Compound	Space group	Method	Remark	Top optical phonon [cm-1]
orthorhombic Nb2Co2GeTi	Pmc2_1	MACE-MPA-0 (machine-learned potential)	without LO-TO splitting	254
orthorhombic Cs2CdClI3	Immm	PET-OMat-S (machine-learned potential)	without LO-TO splitting	139
cubic ReNiSn	F-43m	PET-OMat-S (machine-learned potential)	without LO-TO splitting	224
monoclinic InB3N4	Cm	GFN1-xTB (tight binding)	doubtful: it relaxed to a cell whose proportions differ from the given one's by over 8%; without LO-TO splitting	1235
rhombohedral Mg4Pd3Cu	R-3m	PET-OMat-S (machine-learned potential)	without LO-TO splitting	278
NaBaAgTiS4	I-4	DFT-PBEsol	without LO-TO splitting	410
rhombohedral Na2PdBr6	R-3	rev-vdW-DF2	without LO-TO splitting	246
SrMgAg2In2	P-3m1	PET-OMat-S (machine-learned potential)	without LO-TO splitting	171
Cu2FeAl	Fm-3m	PET-OMat-S (machine-learned potential)	not the ground state; without LO-TO splitting	285
AlB2-type chromium diboride	P6/mmm	DFT (LDA)	doubtful; without LO-TO splitting	946
cubic ZrIrCo4	F-43m	DFT (r2SCAN)	without LO-TO splitting	291
trigonal Ga3Al3N4P2	P3m1	PET-OMat-S (machine-learned potential)	without LO-TO splitting	699